Calculated properties

ZrAl in No. 63, Zr–vacancy pair on the Al sublattice by DFT (PBEsol) (remark: not checked against measurements) => binding energy (positive if they attract) (Al vacancy and Zr on Al's site) 0.39 eV
alpha-gallium(III) oxide, P substitutional on O (PO) by r²SCAN with HSE06 band edges (remark: this method missed its lab check) => highest stable charge 7 e, lowest stable charge -1 e